At the transition-state theory on rev-vdW-DF2//r2SCAN+rVV10 level, the reaction [C5H12O2Si]H* + RuO4 → [C5H12O2Si]ORuO2(OH)* at a full inhibitor layer of trimethoxy(propyl)silane (bound by Si(nPr)(OMe)3 + H* → SiC5H13O2* + CH4O; 2.8 per nm²) on amorphous SiO2 with 4.1 OH per nm² (1.45 nm² cell, gas at 10 Pa) (remark: not checked against measurements; an unconfirmed saddle; one patch of a glass that a learned potential made; the slab has a lower form; with estimated vibrations) shows a kB T² d ln k/dT for the reaction from the adsorbed state at 250 °C of 0.73 eV, a log10 of the first-order rate constant for reaction of the adsorbed species, in s⁻¹, at 250 °C of 5.6, a log10 of the backward rate constant (s⁻¹) at 250 °C of 1.1 and a log₁₀ of the forward reaction rate per surface site (s⁻¹) at 250 °C, back reaction ignored of -3.7. At the transition-state theory on r2SCAN+rVV10 level, the reaction HfCp(NMe2)3 → C11H22HfN3* + H* (by C-H scission; HfCp(NMe2)3 = (cyclopentadienyl)tris(dimethylamido)hafnium) at a full inhibitor layer of trichloro(propyl)silane (bound by Si(nPr)Cl3 → SiC3H7Cl* + 2 Cl*; 1.3 per nm²) on clean (0001) surface of ruthenium (1.57 nm² periodic slab, gas held at 10 Pa) (remark: not checked against measurements; the inhibitors move aside, over an unknown barrier; with estimated vibrations) shows a kB T² d ln k/dT for the reaction from the adsorbed state at 250 °C of 1.18 eV, a log10(A / s⁻¹) for the reaction from the adsorbed state at 250 °C of 13.1, a log10 of the first-order rate constant for reaction of the adsorbed species, in s⁻¹, at 250 °C of 1.7, a log10 of the backward rate constant (s⁻¹) at 250 °C of 7.2 and a log10 of the fraction of impinging molecules that react at 250 °C of 0.0. According to transition-state theory on optB88-vdW//r2SCAN+rVV10, the reaction N-H* + Hf(MeCp)2Me(OMe) → N-Hf(MeCp)2Me* + MeOH (Hf(MeCp)2Me(OMe) = methoxo(methyl)bis(methylcyclopentadienyl)hafnium) on amorphous Si3N4 with 4.3 NH2 and 4.3 NH per nm² (1.16 nm² cell, gas at 10 Pa) (remark: r2SCAN+rVV10 missed its lab check on sticking probabilities; its edge-sharing tetrahedra may be unusually reactive; one patch of a glass that a learned potential made; the slab has a lower form) has a kB T² d ln k/dT for the reaction from the adsorbed state at 250 °C of 0.94 eV, a log10 of the first-order rate constant for reaction of the adsorbed species, in s⁻¹, at 250 °C of 1.7, a log10 of the backward rate constant (s⁻¹) at 250 °C of 10.3 and a log10 of the fraction of impinging molecules that react at 250 °C of -7.1.